Computed values

SrAlSnH [P3m1] / DFT (PBEsol) / refractive index √ε<sub>∞</sub> (PBEsol): 4.13 / lowest momentum-conserving phonon energy for the band-edge transition: 7 meV